Computed values

We ran DFT (r2SCAN) on the (110) rock-salt yttrium antimonide surface [Fm-3m, #225] (13.0 Å thin film) and found that its work function Φ is 4.0 eV.